DFT results

PBEsol gives the (010) face of ScNiGe (Pnma) (t$_{film}$ = 6.1 Å) a surface energy of 1.93 J/m².
PBEsol gives the $\mathrm{V_{Ge}}$[0] defect in Zr$_{2}$RuGe$_{2}$ (P4/mbm) (30 atoms/cell) a density of states within about 0.4 eV of the Fermi level of 0.548 states/eV per atom.
LDA predicts that SnS2 (Fd-3m) has a longitudinal speed of sound in a polycrystal of 4.298 km/s, a transverse speed of sound in a polycrystal of 2.543 km/s and an elastic Debye temperature of 296.0 K.
HSE06 gives a (10-10) film of Rb$_{2}$AgRhCl$_{6}$ (around 12 Å in thickness, indices relative to the ordered structure's axes, outermost Rb exchanged for Na) a calculated band gap of 2.90 eV.
LDA gives Fe substituting for Cu in CoAuCuSn3 (P-3m1) (1 in 6) (remark: doubtful) a spin polarisation near the Fermi level of -6.48 % and a net spin moment of the cell of 2.045 μB.
PBEsol gives TaPd$_{6}$Zn (P4/mmm) a volume of 14.6 Å³ per atom.
HSE06 predicts that the $\mathrm{V_{Pd}}$[0] defect (site 3 of 3) in Lu$_{3}$Pd$_{4}$ (R$\bar{3}$) (28 atoms/cell) has a density of states within about 0.4 eV of the Fermi level of 0.389 states/eV per atom.
HSE06 gives the $\mathrm{Ar_{i}}$[0] defect in CsCuSe$_{4}$ (P2$_{1}$2$_{1}$2$_{1}$) (pure-element reservoirs, 48-atom supercell) (remark: doubtful: it includes the strain energy of another functional's geometry) a formation energy of 1.31 eV.
r2SCAN+rVV10+SOC gives the $\mathrm{Sn_{Pb}}$ defect in Rb$_{2}$ThPbS$_{4}$ (P2/m) (on 1 of 4 sublattice sites) a substitution energy of 0.32 eV.
HISS gives a (100) film of FeGe2 (about 9 Å thick, with Pb for the outermost Ge) a net magnetic moment of 0.80 μB per atom.
HSE06 gives SiSb$_{4}$Te$_{7}$ (P$\bar{3}$m1) a calculated widest gap near the Fermi level of 0.389 eV and a calculated gap between filled and empty levels of 0.389 eV.
PET-OMat-S (machine-learned potential) predicts that the (010) face of Na$_{4}$GaI$_{5}$ (C2/m) (t$_{film}$ = 9.1 Å) has a surface energy of 0.15 J/m².
r²SCAN gives a neutral Br vacancy in RbZn2BO3Br2 (R32) (36-atom cell) a net spin moment of the cell of 1 μB and a largest spin moment on one atom of 0.113 μB.
r²SCAN predicts that the (11$\bar{2}$0) face of MgAlB$_{4}$ (P6/mmm) (t$_{film}$ = 9.1 Å) has a mean distance to the nearest neighbour of 1.924 Å, a distance between the film's outermost nuclei of 7.909 Å and a shortest distance between two atoms of 1.614 Å.
BLYP predicts that the (10$\bar{1}$0) face of PtAgBi$_{2}$ (P$\bar{3}$m1) (t$_{film}$ = 11.5 Å) has a density of states within about 0.2 eV of the Fermi level of 0.438 states/eV per atom.
SevenNet-0 (machine-learned potential) gives V$_{5}$Pd (C2/m) a formation energy of -0.10 eV per atom.
LDA gives the $\mathrm{O_{i}}$[0] defect in AlBNP (R3m) (pure-element reservoirs, 64-atom supercell) (remark: doubtful: it includes the strain energy of another functional's geometry) a formation energy of -2.65 eV.
HSE06 predicts that In$_{2}$W$_{3}$O$_{12}$ (Pbcn) has a formation energy of -2.02 eV per atom.
PBEsol predicts that the $\mathrm{Sr_{Ba}}$ defect in BaPtCu (P$\bar{6}$m2) (on 1 of 8 sublattice sites) has a density of states within about 0.4 eV of the Fermi level of 0.432 states/eV per atom.
PBEsol predicts that Au$_{8}$In (C2/m) has a formation energy of -0.06 eV per atom.
PBEsol predicts that Ti$_{4}$TaV$_{3}$N$_{4}$ (I4mm) (remark: doubtful: the cell and its end members may not have kept one structure) has an energy of mixing from TiVN and TiTaN in the P4/nmm structure of 33.82 meV/atom.
HSE06 gives the $\mathrm{Al_{i}}$[0] defect in Y$_{4}$Ga$_{3}$Al (Pmm2) (32 atoms/cell) (remark: doubtful: a label or description may not fit the structure that was computed) a density of states within about 0.4 eV of the Fermi level of 0.552 states/eV per atom.
HSE12 gives B substituting for C (site 1 of 3) in CrZrTaC3 (Imm2) (1 in 15) a density of states within about 0.4 eV of the Fermi level of 0.135 states/eV per atom, a spin polarisation near the Fermi level of 22.26 %, a net spin moment of the cell of 12.89 μB and a largest spin moment on one atom of 2.534 μB.
vdW-DF-C09 predicts that the $\mathrm{V_{Mo}}$[0] defect (site 3 of 3) in TiMo$_{3}$S$_{6}$Se$_{2}$ (Pm) (pure-element reservoirs, 24-atom supercell) (remark: doubtful: it includes the strain energy of another functional's geometry) has a formation energy of 6.03 eV.
MACE-MPA-0 (machine-learned potential) predicts that Ni$_{2}$AuGa (Pmma) has a volume of 13.3 Å³ per atom.
TM gives the $\mathrm{H_{i}}$[0] defect in Ta$_{4}$VCrC$_{4}$ (R$\bar{3}$m) (40 atoms/cell) a density of states within about 0.4 eV of the Fermi level of 0.467 states/eV per atom, a spin polarisation near the Fermi level of 25.96 %, a net spin moment of the cell of 7.403 μB and a largest spin moment on one atom of 1.963 μB.
r²SCAN gives the $\mathrm{Au_{Sn}}$[0] defect in Pt$_{6}$AuSn (P4/mmm) (pure-element reservoirs, 32-atom supercell) a formation energy of 1.57 eV.
LAK gives the $\mathrm{V_{La}}$[0] defect in MgLa$_{2}$Si$_{2}$ (P4/mbm) (pure-element reservoirs, 30-atom supercell) (remark: doubtful: it includes the strain energy of another functional's geometry) a formation energy of 4.22 eV.
PBEsol gives the $\mathrm{Si_{Ge}}$ defect (site 1 of 3) in La$_{2}$Ni$_{3}$AlGe$_{4}$ (C222) (on 1 of 12 sublattice sites) a density of states within about 0.4 eV of the Fermi level of 0.422 states/eV per atom.
r²SCAN predicts that a neutral Ti vacancy in Ba3HfTi2O9 (P-3m1) (30-atom cell) has a net spin moment of the cell of 4 μB and a largest spin moment on one atom of 0.669 μB.
SevenNet-0 (machine-learned potential) predicts that F substituting for N (next to 6 Hf) in Hf3ZrN2 (P-3m1) (1 in 12) has a substitution energy of 0.72 eV.
PBEsol+SOC predicts that the (10$\bar{1}$0) face of MnAl$_{6}$Si$_{2}$ (P$\bar{6}$2m) (t$_{film}$ = 5.9 Å) has a calculated band gap of 0.00 eV.